Calculated properties

[rev-vdW-DF2//r2SCAN+rVV10] amorphous SiO2 with 4.1 OH per nm², reaction O-H* + Ru(tmm)(CO)3 → O-Ru(CO)3(tmm·H)* (Ru(tmm)(CO)3 = tricarbonyl(trimethylenemethane)ruthenium), 1.45 nm² cell (remark: not checked against measurements; one patch of a glass that a learned potential made; the reference surface relaxed to a lower form; the slab has a lower form): reaction energy before product desorption, relative to the separated reactants = -0.95 eV
[r2SCAN+rVV10] amorphous InGaZnO4 with 6.9 OH per nm², surface Ga atom (bonded to 4 O, and to O of the adsorbate; 2.7 Å below the adsorbate-free surface's top heavy atom) beside the adsorbed product of the step O-MoO2Cl* + H2O → O-MoO2(OH)* + HCl (earlier: MoO2Cl2 binds at O-H and loses Cl as HCl), coverage 0.86 per nm² (remark: one small patch, and a learned potential made the glass; the surface is metastable, as it has a lower form; the product may have lower forms): minimum bond distance r_min(Ga–O) = 1.83 Å, largest bond length d(Ga–O) = 1.93 Å, substrate–adsorbate bond distance d(Ga–O) = 2.19 Å
[detailed balance with unit sticking on rev-vdW-DF2] TaCl5 adsorbed on the Al-terminated Al3Ta(110) surface (remark: this method missed its lab check on binding energies): log₁₀ of the desorption rate coefficient in s⁻¹ at 200 °C = -6.3, log₁₀ of the desorption rate coefficient in s⁻¹ at 300 °C = -2.2, log₁₀ of the desorption rate coefficient in s⁻¹ at 400 °C = 0.6
[PBE0-D3(BJ)//ωB97X-D3(BJ)] formation of the weakly bound complex InH3⁺ plus free AsH3 and 2 outgoing electrons by electron impact on gas-phase InH3(AsH3) (remark: not checked against measurements): 0 K thermochemical threshold energy = 9.81 eV